Simulation summary

AlN, (11-20) film, about 8 Å thick
functional: PBE0@PBE
E<sub>vac</sub> − E<sub>VBM</sub>: 6.9 eV

HfZr<sub>3</sub>O<sub>8</sub> (space group Pmm2), neutral Hf antisite on the Zr site (site 1 of 2), 24-atom simulation cell
functional: HSE06@PBE
theoretical largest spacing between adjacent energy levels near the Fermi level: 6.226 eV
theoretical E<sub>LUMO</sub> − E<sub>HOMO</sub>: 6.226 eV

WMoSeS<sub>2</sub>Te, 2D sheet
functional: HSE06@PBE
theoretical E<sub>gap</sub>: 2.0 eV

PdCd<sub>3</sub> (1 1 1) (space group Pm-3m), slab thickness = 9.6 Å
functional: vdW-DF-cx
E<sub>vac</sub> − E<sub>F</sub>: 4.3 eV